Calculated properties

When RbScS2O8 (space group P-3m1) is calculated with DFT (LDA), the elastic constant C33 is 34.58 GPa, the elastic constant C44 is 16.71 GPa, the isotropic Poisson ratio (VRH) is 0.403, the polycrystalline longitudinal elastic wave velocity vl is 4.089 km s⁻¹, the polycrystalline shear wave velocity is 1.649 km s⁻¹ and the θD^el is 226.3 K. We ran WC on MgLaAlPb2 (space group P3m1) and found that its elastic constant C33 is 77.22 GPa, its elastic constant C44 is 21.78 GPa, its isotropic Poisson ratio (VRH) is 0.300, its polycrystalline longitudinal elastic wave velocity vl is 3.434 km s⁻¹, its polycrystalline shear wave velocity is 1.834 km s⁻¹ and its θD^el is 198.8 K. We ran HSE06+D3(BJ) on ordered ZrS1.5Te0.5 (space group P3m1) and found that its elastic constant C33 is 58.23 GPa, its elastic constant C44 is 16.68 GPa and its isotropic Poisson ratio (VRH) is 0.218. We ran DFT (PBEsol) on Rb2AlF6 (space group P-3m1) and found that its elastic constant C33 is 33.25 GPa, its elastic constant C44 is 10.31 GPa, its isotropic Poisson ratio (VRH) is 0.311, its polycrystalline longitudinal elastic wave velocity vl is 3.314 km s⁻¹, its polycrystalline shear wave velocity is 1.737 km s⁻¹ and its θD^el is 231.8 K.